r2SCAN predicts that Ga/BeTe (001) has an interfacial energy per unit area (γ_int) of 0.58 J/m^2.